First-principles data

r²SCAN molecular dynamics gives a knocked-on oxygen atom in hafnium oxide (m-phase (baddeleyite), a < b < c, β = 99°, 4 hafnium neighbours, supercell of 192 atoms at 0 K, launched along [1 0.58 -0.25], 31° from pointing at a bonded neighbour, closest approach of the path line 1.0 Å to the O atom 2.8 Å ahead) a max. KE of any other atom (E_PKA = 11.9 eV) of 1.0 eV, a max. KE of any other atom (E_PKA = 17.2 eV) of 1.8 eV, a max. KE of any other atom (E_PKA = 20.6 eV) of 2.1 eV, a max. KE of any other atom (E_PKA = 24.8 eV) of 3.9 eV, a max. KE of any other atom (E_PKA = 29.7 eV) of 2.1 eV and a max. KE of any other atom (E_PKA = 32.6 eV) of 2.2 eV.

r²SCAN molecular dynamics gives a recoiling S atom in WS2 (2H polytype, bonded to 3 W, 168-atom cell at 0 K, at r2SCAN+rVV10's lattice, kicked about 3° off [11-20], 47° from pointing at a bonded neighbour, on a line that passes 0.2 Å from the S atom 3.2 Å ahead) a max. KE of any other atom (E_PKA = 22.6 eV) of 6.6 eV and a max. KE of any other atom (E_PKA = 24.8 eV) of 8.2 eV.

r²SCAN molecular dynamics predicts that a knocked-on gallium atom in hexagonal gallium nitride in P6_3mc (wurtzite, PKA bonded to 4 N, 192-atom supercell at 0 K, recoil along [-0.52 1 -0.48 0.13], 41° from the nearest bond direction, impact parameter 0.5 Å to the Ga atom 3.2 Å ahead) has a max. KE of any other atom (E_PKA = 11.9 eV) of 2.0 eV, a max. KE of any other atom (E_PKA = 14.3 eV) of 2.7 eV, a max. KE of any other atom (E_PKA = 17.2 eV) of 3.6 eV, a max. KE of any other atom (E_PKA = 20.6 eV) of 4.8 eV, a max. KE of any other atom (E_PKA = 24.8 eV) of 6.3 eV and a max. KE of any other atom (E_PKA = 29.7 eV) of 8.3 eV.

r²SCAN molecular dynamics gives a knocked-on oxygen atom in IGZO (layered, Ga/Zn-ordered structure, axes b < a < c, bonded to 3 In and 1 Zn, 182-atom cell at 0 K, kicked along [0.04 1 0.49], 31° from pointing at a bonded neighbour, on a line that passes 1.1 Å from the O atom 2.6 Å ahead) (remark: may be off, as a trajectory didn't conserve energy well) a max. KE of any other atom (E_PKA = 18.8 eV) of 2.4 eV and a max. KE of any other atom (E_PKA = 20.6 eV) of 2.6 eV.